Calculated properties

- TiSnSe2S2 (P3m1), 2 + 2 superlattice: SevenNet-l3i5+D3(BJ) (machine-learned potential) bulk modulus 40 GPa